First-principles data

Formula & Theory & Remark & Energy of the physisorbed state relative to the separated adsorbate and surface [eV] \\
\hline
one O2 molecule on suspended single-layer hexagonal BN with a triangular B_6N_3 vacancy whose 9 edge atoms are singly H-passivated & HSE06-D3(BJ) on r2SCAN+rVV10 geometries & r2SCAN+rVV10 missed its lab check on the few such cases measured & -0.110 \\